Computed values

Task: estimate the r²SCAN result for Al in the Ge dangling-bond site backed by two Ge and one O, near the interface between GeO2 and Ge(001) (0.8 Å into the Ge from interface 1) (remark: one site in one model; shallow levels aren't counted; the defect moves or rebonds away from this site).
Answer: most stable charge state over the full Ge bandgap -2 e